DFT results

r2SCAN gives Cs2PbCl2At2 (space group I4/mmm) (at 6 GPa) a relative volume variation of -20.33 %.
r2SCAN+D3(BJ) predicts that Hf₂ZrSeTe₅ (space group P3m1) (external pressure of 4 GPa) has a relative volume variation of -10.24 %.
HSE06 gives La3LuO6 (space group P3m1) (at 20 GPa) a relative volume variation of -11.88 %.
r2SCAN predicts that ordered Mg₀.₅Cd₀.₅S₀.₅Se₀.₅ (space group P3m1) (external pressure of 3 GPa) has a relative volume variation of -4.832 %.
r2SCAN+D3(BJ) predicts that HfSn₂S₆ (space group R3̄) (external pressure of 0.5 GPa) has a relative volume variation of -1.773 %.
HSE06 gives ScCd₃AlO₆ (space group R3m) (external pressure of 12 GPa) a relative volume variation of -7.206 %.
HSE06 gives ordered In₀.₂₅Ga₀.₇₅P₀.₅As₀.₅ (space group P3m1) (external pressure of 1 GPa) a relative volume variation of -1.306 %.
HSE06+D3 predicts that LaH₂Br (space group R3̄m) (external pressure of 4.5 GPa) has a relative volume variation of -10.57 %.
r2SCAN predicts that Ta₂CoAl₃ (space group R3̄m) (external pressure of 10 GPa) has a relative volume variation of -4.734 %.
r2SCAN gives BaWAs₃ (space group C2/m) (external pressure of 3 GPa) a relative volume variation of -6.143 %.
r2SCAN gives Sr₂BiSbO₆ (space group R3̄) (external pressure of 4 GPa) a relative volume variation of -2.836 %.
r2SCAN gives Ti₃MnFe₂ (space group P4/mmm) (external pressure of 2 GPa) a relative volume variation of -1.128 %.
r2SCAN gives AgPbTeF (space group P4/nmm) (external pressure of 6 GPa) a relative volume variation of -8.504 %.
r2SCAN gives GaAl₂P₃ (space group P3m1) (external pressure of 0.5 GPa) a relative volume variation of -0.547 %.
r2SCAN+rVV10 gives r-BN (space group R3m) (at 4.5 GPa) a relative volume variation of -7.746 %.
r2SCAN predicts that BaLaPd₂P₂ (space group P3̄m1) (external pressure of 1.5 GPa) has a relative volume variation of -1.693 %.
HSE06 predicts that CuGa₃As₂Se₂ (space group P4̄m2) (external pressure of 1.5 GPa) has a relative volume variation of -2.069 %.
r2SCAN+D3(BJ) predicts that As4Se3 (space group R-3m) (at 3 GPa) has a relative volume variation of -6.894 %.
r2SCAN gives Cd₄Hg₃S₆Se (space group R3m) (external pressure of 4 GPa) a relative volume variation of -5.799 %.
r2SCAN predicts that NaSr₂InI₂Br₄ (space group P1) (external pressure of 0.5 GPa) has a relative volume variation of -2.741 %.
PBEsol predicts that SrCu₂O₃ (space group Cmmm) (external pressure of 10 GPa) has a relative volume variation of -9.117 %.
r2SCAN gives ordered Ge₀.₅Si₀.₅C (space group R3m) (external pressure of 15 GPa) a relative volume variation of -6.745 %.
HSE06 predicts that ordered Ba₀.₅Sr₀.₅SO₄ (space group R3̄) (external pressure of 10 GPa) has a relative volume variation of -14.33 %.
r2SCAN predicts that chalcopyrite MgSiN₂ (external pressure of 5 GPa) has a relative volume variation of -2.482 %.